When SiFI2(ads) → SiFI(ads) + I(ads) on NiSi(010) (Ni/Si termination, b < a < c) is calculated with RPBE//rev-vdW-DF2 (remark: not checked against measurements), the reaction energy for separately adsorbed reactants and products is -0.89 eV. We ran r2SCAN+rVV10 on the reaction W-O + H2 → W-H + H-O of one molecule with one W-O bond in amorphous WO3 (lowest found in a search over such bonds) (remark: this method missed its lab check on reaction energies; a learned potential made the glass; its cells are open ones, with large voids; the search is unsure in glasses with a metal; reducing the cations instead may be far more favourable; the attacked bond doesn't fully break) and found that its energy of the product minus that of the free molecule plus the empty glass is -0.21 eV. We ran RPBE//rev-vdW-DF2 on the reaction Ru(dmpd)2* + H* → Ru(dmpd)* + Hdmpd* on Ru(10-11) (Hdmpd: 2,4-dimethyl-1,3-pentadiene, dmpd: 2,4-dimethylpentadienyl) (remark: this method puts whole depositions too far uphill) and found that its reaction energy for separately adsorbed reactants and products is -2.60 eV. We ran rev-vdW-DF2//r2SCAN+rVV10 on the reaction SiHCl2* → SiCl2* + H* (decomposition of an adsorbed fragment; the group's H moves to a surface Ge atom that is two bonds from its site, and its Si atom bonds to a surface Ge atom that is two bonds from its site) at the two atoms of one dimer (Ge-SiHCl2 and Ge-H) on otherwise clean Ge(001)-2×1 (2.56 nm² cell) (remark: not checked against measurements; a state with two lone dangling bonds may have a lower, spin-polarized form) and found that its E_rxn is 0.35 eV. We ran optB88-vdW//rev-vdW-DF2 on the decomposition of chemisorbed or physisorbed CH2CN to surface-bound CHCN and H on Hf/N-terminated HfN(100) (remark: not checked against measurements) and found that its reaction energy for separately adsorbed reactants and products is 0.00 eV. We ran PBE0-D3(BJ) on r2SCAN+rVV10 geometries on the reaction Zn-O + HF → Zn-F + H-O of one molecule with one Zn-O bond in non-crystalline Zn2SiO4 (single representative site, r(Zn–O) = 2.05 Å, 4 O on the attacked Zn, 1 Si + 2 Zn on the leaving O, angles to the bond 104°/116°) (remark: the same calculation in r2SCAN+rVV10 missed its lab check on reaction energies; a learned potential made the glass; other bonds change too; the search is unsure in glasses with a metal) and found that its energy of the product minus that of the free molecule plus the empty glass is 0.94 eV. When the decomposition of chemisorbed or physisorbed CH3NCH2 to surface-bound CH3NCH and H on Co/Si-terminated CoSi2(110) is calculated with optB88-vdW//rev-vdW-DF2 (remark: not checked against measurements), the reaction energy for separately adsorbed reactants and products is 0.20 eV. When the reaction HCHO* → HCO* + H* on Rh(111) precovered with 1.3 hfac per nm² (1.57 nm² cell, hfac: hexafluoroacetylacetonate) is calculated with RPBE//rev-vdW-DF2 (remark: not checked against measurements), the reaction energy for separately adsorbed reactants and products is -0.45 eV. We ran RPBE//rev-vdW-DF2 on the reaction Al(EtCp)(CH3)* → Al(EtCp)* + CH3* on Al-terminated Ni2Al3(10-11) (remark: this method puts whole depositions too far uphill; an adsorbate's ring lies on the surface, and has nearly left its metal) and found that its reaction energy for separately adsorbed reactants and products is -0.94 eV. When breakdown of SiCl3OCH(CH3)2 already adsorbed on Si/Ti-terminated Ti5Si3(0001) into CH3CH(CH3)O* and SiCl3* is calculated with optB88-vdW//rev-vdW-DF2 (remark: not checked against measurements; the program warned about an electronic state), the reaction energy for separately adsorbed reactants and products is -1.92 eV. When the reaction Mo(cyclo[CCHCHCHCHCH])(C6H6)* → Mo(C6H6)* + cyclo[CCHCHCHCHCH]* on Mo/Si-terminated tetragonal MoSi2(110) is calculated with rev-vdW-DF2 (remark: this method puts whole depositions too far uphill), the reaction energy for separately adsorbed reactants and products is 0.03 eV. When the reaction Al(N(CH3)2)I2* → Al(N(CH3)2)I* + I* on Al/Cu-terminated θ-CuAl2(101) is calculated with RPBE//rev-vdW-DF2 (remark: this method puts whole depositions too far uphill), the reaction energy for separately adsorbed reactants and products is -0.15 eV.